Cu₃NbPo₄ [P4̄3m] / r²SCAN+rVV10 / volume 27.5 Å³ per atom
BiGdO₃ [Ama2] / r2SCAN (remark: the magnetic order is undecided) / largest atomic moment 6.87 μB / magnetisation 0.00 T / lead of parallel spins over the best other order -2 meV per magnetic atom
Ca₃Cs₄As₂S₂ [Cccm] / HSE06+D3 / net magnetic moment 0.00 μB per atom
Ga₂IrNiAc [P4/nmm] / LDA / net magnetic moment 0.00 μB per atom
silver indium telluride [P4̄m2] / r²SCAN+rVV10 / density 5.93 g/cm³ / energy above competing phases 9 meV/atom / cohesive energy 3.00 eV/atom [experiment: AgInTe2 (I-42d): cohesive energy = 2.68 eV per atom (mass spectrometry); AgInTe2 (chalcopyrite, I-42d): density = 6.12 g/cm³ (X-ray)]
VTiO₄ [P4₂/m] / r²SCAN, with faces that a learned potential relaxed and DFT didn't / formation energy of a 5 nm particle, from slabs that a learned potential relaxed and DFT didn't -2.837 eV per atom
HfSn3O8 [Cmmm] / r2SCAN / bulk modulus 212 GPa
SnBe₂SiAs₄ [Pc] / HSE06 / computed band gap 1.01 eV